Computed values

Compound & Space group & Method & Bulk elastic modulus [GPa] \\
\hline
monoclinic Fe2MoNi2 & C2/m, No. 12 & PET-OMat-S (machine-learned potential) & 190 \\
tetragonal ordered Sc0.5Al0.5N & P4/mmm, No. 123 & GGA-PBE & 212 \\
monoclinic ordered Mg3Sb0.5PAs0.5 & C2/m, No. 12 & PET-OMat-S (machine-learned potential) & 50 \\
orthorhombic Pd3Ru2PtSi3 & Amm2, No. 38 & MACE-MPA-0 (machine-learned potential) & 192 \\